SnAg4 in C2/m / PBEsol+SOC / density of states N(E) averaged over approximately EF ± 0.2 eV: 0.275 states/eV per atom
AuNbZr2N in P4/mmm / HSE06 hybrid DFT / density of states N(E) averaged over approximately EF ± 0.2 eV: 0.384 states/eV per atom